Calculated properties

r2SCAN meta-GGA run on LaTiTa3O11 (C2) finished: elastic constant (C46) = 0.5 GPa
r²SCAN+rVV10 run on Hg₃CdS₄ (Pmn2₁) finished: elastic constant (C44) = 11.7 GPa, elastic constant (C55) = 11.7 GPa, elastic constant (C66) = 12.9 GPa
r2SCAN meta-GGA run on Rh6CuAl5 (Cmmm) finished: elastic constant (C44) = 124 GPa, elastic constant (C55) = 124 GPa, elastic constant (C66) = 93.8 GPa
r2SCAN meta-GGA run on Ca₃Mg₂Pd₄ (C2/m) finished: elastic constant (C46) = 1.9 GPa
r²SCAN+rVV10 run on Pd₂AuF₁₁ (Ibam) (remark: elastically unstable) finished: elastic constant (C11) = 74.7 GPa, elastic constant (C12) = 17.7 GPa, elastic constant (C13) = 32.4 GPa, elastic constant (C22) = 19.3 GPa, elastic constant (C23) = 3.4 GPa, elastic constant (C33) = 53.0 GPa
r²SCAN+rVV10 run on La4Te3S4 (C2/m) finished: elastic constant (C46) = 12.0 GPa
r2SCAN meta-GGA run on La4AgO7 (C2/m) finished: elastic constant (C11) = 238 GPa, elastic constant (C12) = 125 GPa, elastic constant (C13) = 76.4 GPa, elastic constant (C22) = 239 GPa, elastic constant (C23) = 57.4 GPa, elastic constant (C33) = 140 GPa
r²SCAN+rVV10 run on C₈H₁₀BaN₂O₇ (C2/c) finished: elastic constant (C46) = -2.4 GPa
r2SCAN meta-GGA run on Ca₄Ni₄Ga (C2/m) finished: elastic constant (C44) = 30.9 GPa, elastic constant (C55) = 29.8 GPa, elastic constant (C66) = 31.8 GPa, elastic constant (C15) = 0.3 GPa, elastic constant (C25) = -4.3 GPa, elastic constant (C35) = -5.0 GPa
r2SCAN meta-GGA run on Pd₉GaSn₂ (I4mm) finished: elastic constant (C11) = 213 GPa, elastic constant (C12) = 148 GPa, elastic constant (C13) = 147 GPa, elastic constant (C33) = 214 GPa, elastic constant (C44) = 63.6 GPa, elastic constant (C66) = 62.7 GPa
r2SCAN meta-GGA run on Y₄Pt₃Cu (Pm) finished: elastic constant (C11) = 144 GPa, elastic constant (C12) = 92.7 GPa, elastic constant (C13) = 70.7 GPa, elastic constant (C22) = 145 GPa, elastic constant (C23) = 83.7 GPa, elastic constant (C33) = 122 GPa
r2SCAN meta-GGA run on barium metatantalate (BaTa₂O₆) (Pbam) finished: elastic constant (C44) = 68.0 GPa, elastic constant (C55) = 94.2 GPa, elastic constant (C66) = 59.3 GPa
r²SCAN+rVV10 run on C₁₀H₁₀Br₈N₂Sn (P1̄) finished: elastic constant (C11) = 20.7 GPa, elastic constant (C12) = 9.8 GPa, elastic constant (C13) = 9.3 GPa, elastic constant (C22) = 22.6 GPa, elastic constant (C23) = 10.0 GPa, elastic constant (C33) = 21.7 GPa
r²SCAN+rVV10 run on Ba4Sb2O (I4mm) finished: elastic constant (C11) = 70.8 GPa, elastic constant (C12) = 23.0 GPa, elastic constant (C13) = 22.6 GPa, elastic constant (C33) = 56.5 GPa, elastic constant (C44) = 18.3 GPa, elastic constant (C66) = 26.8 GPa
r2SCAN meta-GGA run on Mn₃Ir₄Ga (Pmmm) finished: elastic constant (C44) = 87.8 GPa, elastic constant (C55) = 142 GPa, elastic constant (C66) = 144 GPa
r2SCAN meta-GGA run on AgScHfS4 (Imma) finished: elastic constant (C44) = 34.1 GPa, elastic constant (C55) = 36.1 GPa, elastic constant (C66) = 17.3 GPa
r2SCAN meta-GGA run on Sc₄AsPTe₂ (P2/m) finished: elastic constant (C44) = 63.5 GPa, elastic constant (C55) = 62.7 GPa, elastic constant (C66) = 55.1 GPa, elastic constant (C15) = -15.7 GPa, elastic constant (C25) = 16.1 GPa, elastic constant (C35) = 0.0 GPa
r2SCAN meta-GGA run on Ni₅Cu (P4/mmm) finished: elastic constant (C11) = 366 GPa, elastic constant (C12) = 94.0 GPa, elastic constant (C13) = 170 GPa, elastic constant (C33) = 281 GPa, elastic constant (C44) = 134 GPa, elastic constant (C66) = 59.8 GPa
r2SCAN meta-GGA run on Zr2RhZn3 (R-3m) finished: elastic constant (C11) = 199 GPa, elastic constant (C12) = 106 GPa, elastic constant (C13) = 95.6 GPa, elastic constant (C33) = 221 GPa, elastic constant (C44) = 78.7 GPa, elastic constant (C14) = 9.2 GPa
r2SCAN meta-GGA run on stannite-type Cu₂MnGeSe₄ finished: elastic constant (C11) = 85.3 GPa, elastic constant (C12) = 57.6 GPa, elastic constant (C13) = 53.2 GPa, elastic constant (C33) = 82.9 GPa, elastic constant (C44) = 33.2 GPa, elastic constant (C66) = 35.6 GPa
r²SCAN+rVV10 run on CsEr₂Ag₃Te₅ (Cmcm) finished: elastic constant (C11) = 74.0 GPa, elastic constant (C12) = 35.8 GPa, elastic constant (C13) = 17.6 GPa, elastic constant (C22) = 60.1 GPa, elastic constant (C23) = 20.7 GPa, elastic constant (C33) = 74.5 GPa
r²SCAN+U run on lithium titanium pyrophosphate (LiTiP₂O₇) (P2₁) finished: elastic constant (C44) = 61.1 GPa, elastic constant (C55) = 38.0 GPa, elastic constant (C66) = 61.4 GPa, elastic constant (C15) = -24.2 GPa, elastic constant (C25) = -27.0 GPa, elastic constant (C35) = -24.0 GPa
r²SCAN+U+rVV10 run on CoSb2S2O4F12 (P-1) finished: elastic constant (C11) = 38.2 GPa, elastic constant (C12) = 15.0 GPa, elastic constant (C13) = 12.1 GPa, elastic constant (C22) = 31.5 GPa, elastic constant (C23) = 17.0 GPa, elastic constant (C33) = 20.3 GPa
r²SCAN+rVV10 run on Bi(NO₃)₃ (P2₁/c) finished: elastic constant (C11) = 38.9 GPa, elastic constant (C12) = 19.2 GPa, elastic constant (C13) = 11.6 GPa, elastic constant (C22) = 53.0 GPa, elastic constant (C23) = 11.7 GPa, elastic constant (C33) = 31.6 GPa